Crystal	System	Method	Minimum Sn–Sn distance within the cluster [angstrom]	Shortest interatomic distance to O in the surface [angstrom]	Bader charge transfer from the cluster to the support (positive when the cluster loses electrons) [e]	μ_spin(cluster), Hirshfeld [μ_B]	Cluster/support interaction energy with the isolated cluster kept at its adsorbed geometry (positive for attraction) [eV]
Sn_3/(2×1)-O/Mo(110) (θ_O = 0.5 ML, O at 3-fold hollow sites)	lowest flat-lying form	r2SCAN+rVV10	3.01	2.29	1.09	0.0	7.02